Calculated properties

1. MgGa4O2 [C2/m], no spin: DFT-r2SCAN calculated E_gap 0.00 eV